DFT results

r²SCAN gives K2Ag(CN)2 (P-1) a total magnetic moment per atom of 0.0 μ_B/atom.
r²SCAN gives the Rb-Rh-Hg compound RbRhHg₄ (P4/mmm, tetragonal) a theoretical band gap of 0.0 eV.